DFT-PBE gives InGaAlSb3 [Cm] (input geometry with Cm symmetry, configuration 2) (remark: doubtful: it includes the strain energy of another functional's geometry) an E − E(Cm, form 1) of -5.36 meV per atom.
r2SCAN+rVV10 gives CdZnO2 [Cm] (started as Cm (form 2)) (remark: doubtful: it includes the strain energy of another functional's geometry) an E − E(Cm, form 1) of -6.35 meV per atom.